DFT results

Ni$_{15}$Sc$_6$Si$_7$ [R3m] was studied in r2SCAN meta-GGA, where its formation energy per atom equals -0.7 eV per atom.

H at an interstitial site (H$_{\mathrm{i}}$) in AgCuSrTe$_2$ [Pnma] was studied in the study of a defect (r²SCAN, against HSE06's band edges), where its defect formation energy E$_f$ (E$_F$ at midgap, most favorable chemical potentials) equals 1.66 eV.

Within HSE06 hybrid DFT, GeLi$_2$S$_4$Zn [Pc] is found to have a theoretical bandgap of 4.0 eV. In the lab, GeLi2S4Zn (Pc) shows a band gap of 3.49 eV (β, monoclinic).

Within r2SCAN meta-GGA, Cu$_4$Zn [Immm] (no spin) is found to have a mean atomic volume of 12 Å³ per atom.

Within r²SCAN+rVV10, Th2InTe [Cmcm] is found to have a formation energy per atom of -0.8 eV per atom.

B$_2$O$_4$Sn [R$\bar{3}$] was studied in r2SCAN meta-GGA, where its density equals 3.43 g cm⁻³, its energy relative to competing phases equals 89 meV/atom and its atomisation energy per atom equals 6.01 eV per atom.

GeO$_4$Si [Cmmm] was studied in HSE06 hybrid DFT, where its theoretical bandgap equals 5.3 eV.

CaGe$_2$Ir [Cmcm] was studied in rev-vdW-DF2, where its mean atomic volume equals 19 Å³ per atom.

The (0001) surface of FeLiO$_2$ [P6$_3$mc] was studied in r2SCAN meta-GGA (remark: may be polar), where its surface energy σ equals 1.0 J/m^2.

A neutral vacancy on the O sublattice (VO) in Fe$_{12}$Na$_{12}$O$_{48}$SeTe$_7$ [R$\bar{3}$] was studied in r²SCAN+rVV10, where its total magnetic moment change ΔM upon vacancy formation equals 0.00 μB.

Al$_5$MgNb$_2$Zr$_2$ [R$\bar{3}$m] was studied in r2SCAN meta-GGA, where its mean E$_{vac}$ for a set of vacancies equals 1.98 eV.

Ga$_3$Li$_2$Ru$_4$ [I4/mmm] was studied in HSE06 hybrid DFT, where its theoretical bandgap equals 0.0 eV.